Computed values

formula & space group & system & functional & remark & result \\
\hline
Cu$_{10}$Pd$_4$CoFe & No. 12 & - & r2SCAN meta-GGA & - & mean atomic volume 12.6 Å^3/atom \\
Cd$_2$MgCl$_6$ & No. 12 & in the unit cell of MgZn$_2$Cl$_6$ & revM11 & - & calculated smallest direct gap 11.01 eV \\
Ga$_4$Au$_3$NiCa$_2$ & No. 115 & +3.6% equibiaxial strain in (100) & r2SCAN meta-GGA & - & lattice constant c 11.23 Å; crystallographic density D$_x$ 8.528 g/cc; average distance from each atom to its closest neighbor 2.686 Å; shortest center-to-vertex distance in the Ga coordination polyhedron 2.474 Å; maximum first-shell bond length around gallium 2.680 Å; strain along the (100) plane normal -4.953 % \\
Na$_2$I$_3$BrF$_2$ & No. 107 & - & DFT (PBEsol) & - & lowest optical phonon frequency at Γ (imaginary shown as negative) 30.65 cm⁻¹ \\
CoFe$_7$ & No. 47 & - & DFT (PBEsol) & - & crystallographic density D$_x$ 8.561 g/cc; average distance from each atom to its closest neighbor 2.417 Å; a 2.790 Å; unit-cell edge length b 3.948 Å; lattice constant c 7.922 Å; Co-site bond length averaged over the 14 nearest neighbours 2.579 Å \\
VTi2Si3C6 & P3m1 & -1% uniaxial strain along [11-20] & DFT (PBEsol) & - & calculated VBM–CBM gap 0.00 eV \\
Al$_2$FeSr & No. 11 & - & DFT (PBEsol) & - & transverse acoustic velocity v$_T$ in polycrystalline form 2.730 km s⁻¹; Debye temperature from elastic constants 329.1 K \\
AgNiSc$_2$ & No. 123 & - & PBEsol+DMFT & - & highest long-lived on-site d-electron moment in the paramagnetic (PM) phase 0.069 Bohr magnetons; largest equal-time local magnetic moment of any d shell 1.024 Bohr magnetons; quasiparticle mass renormalisation 1.082 \\
ZnAu$_6$V & No. 123 & - & WC & - & DOS near E$_F$ (about ±0.4 eV) 0.597 states/eV per atom; maximum local spin moment 2.742 Bohr magnetons \\
Ni$_2$GeSe$_4$ & No. 227 & - & DFT-LDA & - & ΔH$_f$ -0.21 eV/atom \\
CuPt$_4$Ba$_2$Ge$_3$ & No. 115 & in the unit cell of Ba$_2$Au$_4$CuGe$_3$ & v2-sregTM & - & DOS near E$_F$ (about ±0.2 eV) 0.567 states/eV per atom \\
NiPdCo$_5$Fe$_7$ & No. 99 & - & EAM (force field) & doubtful: it relaxed to a cell whose proportions differ from the given one's by over 8% & VRH shear modulus G 59.81 GPa; Young's modulus (Voigt–Reuss–Hill average) 161.0 GPa; elastic constant C$_{11}$ 210.5 GPa; elastic constant C$_{12}$ 161.7 GPa; elastic constant C$_{13}$ 160.9 GPa; elastic constant C$_{33}$ 187.8 GPa \\